Calculated properties

According to N12, AuPd3In2 [Amm2] has a density of states within about 0.2 eV of the Fermi level of 0.319 states/eV per atom.

At the optB86b-vdW level, LiVPd2 [P4/mmm] shows a density of states within about 0.2 eV of the Fermi level of 0.833 states/eV per atom and a mean Fermi velocity of 3.582 10⁵ m/s.

According to r2SCAN+SOC, HfC2 [P6/mmm] (in the HfB2 lattice) has a density of states within about 0.2 eV of the Fermi level of 0.290 states/eV per atom and a mean Fermi velocity of 8.543 10⁵ m/s.

At the DFT (r2SCAN) level, CuGeP2 [I-42d] (+2% equibiaxial strain in (001)) shows a density of states within about 0.2 eV of the Fermi level of 0.498 states/eV per atom, an energy relative to the unstrained cell of 4.597 meV/atom and a mean in-plane stress, positive in tension of 2.086 GPa.